First-principles data

We ran r2SCAN ΔSCF on r2SCAN+rVV10 geometries on a Ga atom (bonded to 3 C, and to N of the surface) of intact adsorbed GaMe3 on F- and NH-terminated amorphous Si3N4 (4.3 and 4.3 per nm², respectively) (coverage 0.86 per nm²) (remark: its lab check passed, but had no case like this; one small patch, and a learned potential made the glass; the surface is metastable, as it has a lower form; its calibration, in a metal, may not carry over) and found that its Ga 2p3/2 binding energy (referenced to the vacuum level of the adsorbate-free surface, calibrated to one measured line) is 1120.94 eV. When a Ga atom (in C2H6Ga; bonded to 2 C, and to F and O of the surface) of reacted GaMe3 (split into C2H6Ga (on F and O) and CH3 (on Zn)) on fluorinated wurtzite ZnO(10-10) (F coverage 11.9 nm⁻²) (coverage 0.75 per nm²) is calculated with HSE06 ΔSCF on r2SCAN+rVV10 geometries (remark: its lab check passed, but had no case like this; the surface is metastable, as it has a lower form; its calibration, in a metal, may not carry over; other products may be lower), the Ga 2p3/2 binding energy (referenced to the vacuum level of the adsorbate-free surface, calibrated to one measured line) is 1123.69 eV. We ran HSE06 ΔSCF on r2SCAN+rVV10 geometries on a surface Ga atom (bonded to H and 3 O; 0.1 Å above the adsorbate-free surface's top heavy atom) beside the adsorbed product of the step H2 → H* + H* (H2 dissociates at a bond to H) on bare (010) β-Ga2O3 (coverage 0.73 per nm²) (remark: its lab check passed, but had no case like this; the surface is metastable, as it has a lower form; its calibration, in a metal, may not carry over; the product may have lower forms) and found that its Ga 2p3/2 binding energy (referenced to the vacuum level of the adsorbate-free surface, calibrated to one measured line) is 1123.23 eV. We ran r2SCAN ΔSCF on r2SCAN+rVV10 geometries on a Ga atom (in C2H4Ga; bonded to 2 C, and to 2 O of the surface) of the adsorbed product of the step O-GaEt2* → O-Ga(CH2CH2)* + C2H6 (earlier: GaEt3 binds at O-H and loses Et as C2H6) on α-cristobalite SiO2(101) with 4.9 single silanols per nm² (coverage 0.61 per nm²) (remark: its lab check passed, but had no case like this; its calibration, in a metal, may not carry over; the product may have lower forms) and found that its Ga 2p3/2 binding energy (referenced to the vacuum level of the adsorbate-free surface, calibrated to one measured line) is 1123.14 eV. When a Ga atom (in Cl2Ga; bonded to 2 Cl, and to Co and Si of the surface) of reacted GaCl3 (split into Cl2Ga (on Co and Si) and Cl (on Co and Si)) on pristine CoSi2(111) terminated by a complete Si–Co–Si triple layer (coverage 0.91 per nm²) is calculated with RPBE ΔSCF on r2SCAN+rVV10 geometries (remark: its lab check passed, but had no case like this; its calibration, in a metal, may not carry over; other products may be lower), the E_B(Ga 2p3/2) (E_F = 0, calibrated to one experimental line) is 1117.22 eV. We ran PBEsol ΔSCF on r2SCAN+rVV10 geometries on a surface Ga atom (bonded to 3 N, and to P of the adsorbate; 0.1 Å below the adsorbate-free surface's top heavy atom) beside intact adsorbed PH3 on pristine GaN(10-10) (coverage 1.01 per nm²) (remark: its lab check passed, but had no case like this; its calibration, in a metal, may not carry over) and found that its Ga 2p3/2 binding energy (referenced to the vacuum level of the adsorbate-free surface, calibrated to one measured line) is 1121.88 eV. We ran r2SCAN ΔSCF on r2SCAN+rVV10 geometries on a Ga atom (in C2H6Ga; bonded to 2 C, and to 2 O of the surface) of the adsorbed product of the step O-H* + GaMe3 → O-GaMe2* + CH4 on hydroxylated (-111) surface of monoclinic ZrO2 (2.3 terminal OH/nm², 2.3 bridging OH/nm², 2.3 H2O/nm²) (coverage 0.75 per nm²) (remark: its lab check passed, but had no case like this; its calibration, in a metal, may not carry over; the product may have lower forms) and found that its Ga 2p3/2 binding energy (referenced to the vacuum level of the adsorbate-free surface, calibrated to one measured line) is 1121.70 eV. When a surface Ga atom (bonded to 3 As, and to O of the adsorbate; 0.6 Å below the adsorbate-free surface's top heavy atom) beside intact adsorbed H2O2 on pristine In0.5Ga0.5As(110) (coverage 0.69 per nm²) is calculated with PBEsol ΔSCF on r2SCAN+rVV10 geometries (remark: its lab check passed, but had no case like this; the alloy is an ordered stand-in; its calibration, in a metal, may not carry over; at best metastable, as a reacted form is lower), the Ga 2p3/2 binding energy (referenced to the vacuum level of the adsorbate-free surface, calibrated to one measured line) is 1121.76 eV. We ran HSE06 ΔSCF on r2SCAN+rVV10 geometries on a Ga atom (in C2H6Ga; bonded to 2 C, and to 2 O of the surface) of reacted GaMe3 (split into C2H6Ga (on O) and CH3O (with O from the slab, with no bond to the surface)) on pristine Cu2O(111) (coverage 0.81 per nm²) (remark: its lab check passed, but had no case like this; another termination may be more stable; the surface is metastable, as it has a lower form; includes a rearrangement of the slab; its calibration, in a metal, may not carry over; other products may be lower) and found that its Ga 2p3/2 binding energy (referenced to the vacuum level of the adsorbate-free surface, calibrated to one measured line) is 1122.02 eV. When a surface Ga atom (bonded to 3 As, and to O of the adsorbate; 0.2 Å below the adsorbate-free surface's top heavy atom) beside the adsorbed product of the step H2O → OH* + H* (H2O dissociates at a bond to H) on bare GaAs(110) (coverage 0.74 per nm²) is calculated with PBEsol ΔSCF on r2SCAN+rVV10 geometries (remark: its lab check passed, but had no case like this; its calibration, in a metal, may not carry over; the product may have lower forms), the Ga 2p3/2 binding energy (referenced to the vacuum level of the adsorbate-free surface, calibrated to one measured line) is 1121.46 eV.